First-principles data

formula & case & method & remark & result \\
\hline
adsorbate-free amorphous HfO₂ & etch step CHF3(g) → CF2 (near the surface, with no covalent bond to it) + F (on 1 Hf) + H (on 1 O) (CHF3 breaking its C-F bond), 1.19 nm² surface cell & rev-vdW-DF2//r²SCAN+rVV10 & not checked against measurements; one patch of a glass that a learned potential made & activation energy from the adsorbed state 0.53 eV; apparent activation barrier relative to the separated reactants -0.17 eV; reverse barrier 0.23 eV \\
β-Si₃N₄(0001) with 6.0 OH/nm² and 6.0 NH/nm² & reaction N-H* + Mo(C6H6)2 → N-Mo(C6H6)(C6H6·H)*, 1.50 nm² supercell & optB88-vdW//r²SCAN+rVV10 & r2SCAN+rVV10 missed its lab check on barriers; a higher saddle may lie on the way; a lower path may exist; from a constrained structure, not a true saddle; its electronic state is in doubt; the path was followed in a higher electronic state; the saddle may be that of another motion; the slab has a lower form & activation barrier from the adsorbed state 2.76 eV \\